hydroxylated m-HfO2(-111) slab with 2.3 singly coordinated and 2.3 bridge-bonded OH groups per nm² of surface, C atom (bonded to H, 2 C and Ru; one of 5 alike) of intact adsorbed RuCpEt(CO)2, adsorbate coverage of 0.76 per nm²
functional: HSE06 ΔSCF on r2SCAN+rVV10 geometries
remark: its lab check passed, but had no case like this
C 1s core-level binding energy (CLBE, from the surface's pre-adsorption vacuum level, aligned to one measured peak): 290.54 eV

α-cristobalite SiO2(101) with 4.9 single silanols per nm², C atom (bonded to 3 H and C; one of 6 alike) of intact adsorbed Al(iPr)3, coverage 0.61 per nm²
functional: HSE06 ΔSCF on r2SCAN+rVV10 geometries
remark: its lab check passed, but had no case like this
C 1s core-level binding energy (CLBE, from the surface's pre-adsorption vacuum level, aligned to one measured peak): 289.23 eV